Calculated properties

According to r2SCAN, Mo2PrCsO8 in Pccm has a CBM effective mass of 2.60 mₑ.
At the r2SCAN level, KZnCO3F in P-6c2 shows a CBM effective mass of 0.60 mₑ.
According to r2SCAN+rVV10, Dy3NTe3 in P21/c has a CBM effective mass of 1.10 mₑ.
According to r2SCAN+rVV10, C14H10ClN3Pd in C2/c has a CBM effective mass of 6.00 mₑ.
At the r2SCAN+rVV10 level, Mn2HfSe6 in C2/m shows a CBM effective mass of 2.30 mₑ.
According to r2SCAN, Ca2GeP2 in Cmc21 has a CBM effective mass of 0.34 mₑ.
At the r2SCAN+U+rVV10 level, VNa6Br8 in Fm-3m shows a CBM effective mass of 1.70 mₑ.
At the r2SCAN+rVV10 level, BaYTe2F in P4/mmm shows a CBM effective mass of 0.30 mₑ.
At the r2SCAN level, MnSe in R-3m shows a CBM effective mass of 1.10 mₑ.
At the r2SCAN level, Bi2ErO4I in P4/mmm shows a CBM effective mass of 0.24 mₑ.
At the r2SCAN level, GaCdCuS3 in Cm shows a CBM effective mass of 0.16 mₑ.
According to r2SCAN+rVV10, InLa2Rb3S6 in C2/m has a CBM effective mass of 0.87 mₑ.